Calculated properties

Q: What does LDA give for a two-dimensional crystal of In2Ga4Te3S3 (remark: doubtful)?
A: The electron affinity is 4.46 eV.